formula	space group	case	theory	remark	result
HfAgSn$_2$	P4/mmm, no. 123	-	r²SCAN	-	electronic density of states near the Fermi level (within about 0.2 eV) 0.420 states/eV per atom; mean Fermi speed 6.111 10⁵ m/s; direction-averaged ω$_p$ 5.752 eV; free-carrier plasma energy in the ab plane 5.793 eV; unscreened plasma frequency along c 5.671 eV; direction-averaged ρλ 12.22 10⁻¹⁶ Ω m²
Ti2AlC MAX phase	P63/mmc	-	SCAN	-	atomic volume 13.8 Å3/atom
lithium hexafluorotantalate	C2/m, no. 12	on the lattice of LiVF6	GGA-PBEsol	-	computed E$_g$^dir 6.385 eV
RaGaO$_6$I	P312, no. 149	-	GGA-PBEsol	doubtful: two programs disagree under PBEsol	birefringence (n$_e$ − n$_o$) -0.098
Nb2RuNi	P4/mmm	-	PET-OMat-S (machine-learned potential)	-	Hill shear modulus 55.86 GPa; Young's modulus (Voigt–Reuss–Hill average) 153.5 GPa; C$_{11}$ 227.4 GPa; C$_{12}$ 188.7 GPa; C$_{13}$ 180.1 GPa; C$_{33}$ 291.8 GPa
Fe$_6$Sn$_3$Si$_2$Ge	Immm, no. 71	-	GGA-PBEsol	-	mean Si–neighbor distance (8 nearest neighbors) 2.539 Å
LaRhAu$_2$	I4/mmm, no. 139	-	vdW-DF-C09	-	bulk modulus K 143 GPa
LiLuRuH$_6$	F-43m, no. 216	-	LDA	-	electron band mass 0.63 mₑ